Computed values

r2SCAN on r2SCAN+rVV10 geometries run on F-covered anatase TiO₂(101) surface with 5.2 nm⁻² terminal and 5.2 nm⁻² bridging F, surface Ti atom (bonded to 4 O and F, and to I of the adsorbate; 1.7 Å below the adsorbate-free surface's top heavy atom) beside reacted SiH2I2 (split into FH2ISi (with F from the slab, with no bond to the surface) and I (on Ti)), coverage = 0.86/nm2 (remark: other products may be lower; less sure, as electrons probably drifted into a level that the hole pulls down) finished: Bader charge on Ti in the core-hole state, including the charge of the hole = 1.93 e